Computed values

Crystal & Symmetry & Case & Theory & Remark & Result \\
\hline
In$_4$Al$_3$P$_4$As$_3$ & R3m, #160 & - & MS2 & doubtful: it includes the strain energy of another functional's geometry & E$_f$ -0.39 eV atom⁻¹ \\
HgBe$_4$S$_5$ & I-4m2, #119 & uniaxial ε_[110] = -3%, ε$_⊥$ = 0 & vdW-DF-cx & - & calculated lowest direct bandgap 1.996 eV \\
Fe2CrCSn & P4/mmm & - & PBEsol & - & average volume per atom 11.3 Å3/atom \\
Pt$_5$CdP & P4/mmm, #123 & - & PBEsol & - & DOS near E$_F$ (about ±0.2 eV) 0.452 states/eV per atom \\
PtS & P42/mmc & -0.8% biaxial strain in the (110) plane & PET-OMat-S (machine-learned potential) & - & lowest Γ-point phonon frequency excluding acoustic modes (imaginary reported as negative) 106.4 cm-1 \\
Ti$_3$Ir$_2$Pt & P4/mmm, #123 & under biaxial strain of +2.4% in the (001) plane & HISS+SOC & - & DOS near E$_F$ (about ±0.2 eV) 0.710 states/eV per atom; strain energy E$_s$ 23.83 meV/atom; average in-plane stress (σ$_{xx}$ + σ$_{yy}$)/2 (tensile > 0) 7.848 GPa \\
Mg$_2$Au$_4$Se$_3$S$_5$ & P1, #1 & - & LDA & doubtful: it includes the strain energy of another functional's geometry & excess enthalpy over a mechanical mixture of I41/a MgAu$_2$Se$_4$ and I41/a MgAu$_2$S$_4$ 4.684 meV/atom \\
B$_5$N$_3$PAs & Imm2, #44 & pressurized to 4 GPa & r2SCAN & - & average volume per atom 8.2 Å3/atom \\
Sr$_2$Ni$_2$Si$_5$Ge & Amm2, #38 & - & PBEsol+DMFT & - & max. long-lived d moment (PM state) 0.046 Bohr magnetons; maximum instantaneous local moment of a d shell 0.957 Bohr magnetons; mass enhancement factor 1.049 \\
YRu2GeSi & I4mm & - & PBEsol & - & resistivity ρ at 300 K 18.2 uOhm cm \\
Sc$_2$In$_2$S & R-3m, #166 & - & HSE06 & - & lowest Γ-point phonon frequency excluding acoustic modes (imaginary reported as negative) 48.42 cm-1 \\
Ca$_3$AuSn$_2$ & P4/mmm, #123 & - & PBEsol & - & c-axis resistivity–mean free path product 29.61 10⁻¹⁶ Ω m² \\
Ti$_5$S$_2$Se$_6$Te$_2$ & P3m1, #156 & under biaxial strain of +2% in the (0001) plane & rVV10 & - & calculated E$_g$ 0.00 eV \\
Na$_2$Pt & Fm-3m, #225 & - & HSE06 & - & mass density 5.092 g/cm^3; mean NN distance 2.945 Å; cell parameter a 6.800 Å; average of the 4 shortest interatomic distances from the Na site 2.945 Å \\
Ta$_5$NbN$_{10}$ & Amm2, #38 & - & r2SCAN & - & electron effective mass m* 0.65 m₀ \\
Pt$_4$SiGe$_3$ & Cm, #8 & - & PET-OMAD-S (machine-learned potential) & - & G$_H$ 40.25 GPa; Young's modulus E in the Hill approximation 110.5 GPa; ν (Hill average) 0.372; v$_L$ (polycrystal) 3.950 km/s; transverse elastic wave velocity in the polycrystal 1.782 km/s; θ$_D$^el 233.6 K \\